Calculated properties

Crystal & Symmetry & Method & Real dielectric function ε_1(633 nm) & Imaginary part of the dielectric constant at a wavelength of 633 nm \\
\hline
YbPtZn & Pnma & DFT-r2SCAN & -6.7 & 18 \\